Computed values

amorphous In-Ga-Zn-O (In:Ga:Zn = 5:1:3), O atom (of those within 4 Å) whose 1s level changes most at an O vacancy (charge 0) by r2SCAN with half a core hole (remark: such values missed their lab check; a learned potential made the glass; some sites may ionize in a larger cell; some sites aren't minima in HSE06) -> shift of the onset of the O K-edge absorption (relative to the same atom without the defect, mean over 21 sites) -0.45 eV, shift of the onset of the O K-edge absorption (relative to the same atom without the defect, lowest of 21 sites) -1.55 eV, shift of the onset of the O K-edge absorption (relative to the same atom without the defect, highest of 21 sites) 0.23 eV, scatter (1σ) of the shift of the onset of the O K-edge absorption (over 21 sites) 0.39 eV, shift of the onset of the O K-edge absorption (relative to the same atom without the defect, mean over the 6 sites where it's bonded to 2 In and 1 Ga) -0.29 eV, shift of the onset of the O K-edge absorption (relative to the same atom without the defect, mean over the 5 sites where it's bonded to 3 In and 1 Zn) -0.53 eV